Calculated properties

crystal & space group & functional & average volume per atom [A^3/atom] \\
\hline
CuSb$_{2}$Y & P4/nmm, No. 129 & r²SCAN+rVV10 & 23 \\